Within HSE06, an OH-decorated O vacancy near the interface of Si₄O₅N₂ on an Si(001) substrate (0.3 Å into the amorphous Si4O5N2 from interface 1) (remark: one site in one model; a lower structure may be missing; its depth differs with its charge; not checked against measurements) is found to have a reaction energy for passivation exchanging atoms with gas-phase H₂ and O₂, Fermi level at mid-gap of Si, exothermic negative of -3.00 eV and a passivation reaction energy ΔE_r (products minus reactants, H₂O source, 1/2 H₂ by-product, E_F at mid-gap of Si) of -0.39 eV.